First-principles data

When a two-dimensional (2D) nanosheet of InGaSSe (P3m1) (2 monolayers) is calculated with r2SCAN+D3(BJ) (remark: doubtful), the ionization energy is 6.4 eV.
When a (11-20) slab of Cd2HgS2Te (P3m1) (4.3 Å thick layer) is calculated with PW91, the ionization energy is 5.6 eV.